First-principles data

Within r2SCAN+rVV10, triclinic C14H12O4 in P-1 is found to have a computed minimum direct band gap of 2.68 eV.
triclinic C7H10OS4Si in P-1 was studied in r2SCAN+rVV10, where its computed minimum direct band gap equals 3.04 eV.